Computed values

According to r2SCAN on r2SCAN+rVV10 geometries, the reaction Si-CH3 + CH3OH → Si-OCH3 + CH4 of one molecule with one Si-CH3 bond in porous OSG (SiCOH) network of composition Si27C18O45H54 with three Si atoms for every two methyl groups (attack on Si bonded to 3 O and 1 C, cleaving one 1.84 Å bond to C that carries 3 H and 1 Si, at 111°, 111° and 112° to that bond, site chosen for low TS energy) (remark: not checked against measurements; the glass is a bond-switching model) has a pre-reaction complex (PRC) formation energy from the free gas molecule and the empty glass host of -0.35 eV.